First-principles data

B2GP-PLYP-D3(BJ)//ωB97X-D3(BJ) predicts that the gas-phase dissociative electron attachment e⁻ + InF2Br → InF2⁻ + Br (remark: not checked against measurements) has a thermochemical threshold at 0 K of -0.10 eV. B2GP-PLYP-D3(BJ)//ωB97X-D3(BJ) predicts that the gas-phase dissociative electron attachment e⁻ + MnBr(CO)4 → Mn(CO)4⁻ + Br (remark: not checked against measurements; the double hybrid and the other functionals disagree) has a thermochemical threshold at 0 K of -0.06 eV. r2SCAN-D4//ωB97X-D3(BJ) gives the gas-phase dissociative electron attachment e⁻ + Me2S2 → CH3SS⁻ + CH3 (parent molecule: dimethyl disulfide) (remark: not checked against measurements) a thermochemical threshold at 0 K of 0.63 eV. B2GP-PLYP-D3(BJ)//ωB97X-D3(BJ) gives ion-pair production in the gas phase (e + AlH(CF<sub>3</sub>) → AlH⁺ + CF<sub>3</sub>⁻ + e) (remark: not checked against measurements) a thermochemical threshold at 0 K of 8.33 eV. ωB97M-V//ωB97X-D3(BJ) gives the electron-attachment-induced cleavage of vapor-phase AlBr<sub>3</sub> into neutral AlBr<sub>2</sub> and the atomic bromine anion (remark: not checked against measurements) a thermochemical threshold at 0 K of 0.93 eV. r2SCAN-D4//ωB97X-D3(BJ) predicts that the gas-phase dissociative electron attachment e⁻ + PtMe2 → PtMe⁻ + CH3 (remark: not checked against measurements) has a thermochemical threshold at 0 K of 1.19 eV. B2GP-PLYP-D3(BJ)//ωB97X-D3(BJ) predicts that the gas-phase dissociative electron attachment e⁻ + Se(OEt)2 → Se(OEt)⁻ + OEt (remark: not checked against measurements; a structure keeps a stray imaginary mode) has a thermochemical threshold at 0 K of 0.62 eV. CCSD(T)//ωB97X-D3(BJ) predicts that the gas-phase dissociative electron attachment e⁻ + PCl2(NHMe) → PCl2⁻ + NHMe (remark: not checked against measurements) has a thermochemical threshold at 0 K of 1.71 eV. CCSD(T)//ωB97X-D3(BJ) gives the gas-phase dissociative electron attachment e⁻ + SnMe(vinyl) → Sn(vinyl)⁻ + CH3 (remark: not checked against measurements) a thermochemical threshold at 0 K of 1.30 eV. r2SCAN-D4//ωB97X-D3(BJ) gives the electron-induced ion-pair dissociation of gaseous MnI(CO) into CO⁺ and MnI⁻ (remark: not checked against measurements) a thermochemical threshold at 0 K of 13.57 eV. ωB97M-V//ωB97X-D3(BJ) predicts that the gas-phase dissociative ionization e⁻ + InMe2(NEtMe) → InMe(NEtMe)⁺ + CH3 + 2 e⁻ (remark: not checked against measurements) has a thermochemical threshold at 0 K of 8.64 eV. PBE0-D3(BJ)//ωB97X-D3(BJ) gives the gas-phase electron-impact dissociative ionization e + COI<sub>2</sub> → CI<sub>2</sub>⁺ + O + 2e (remark: not checked against measurements) a thermochemical threshold at 0 K of 15.41 eV.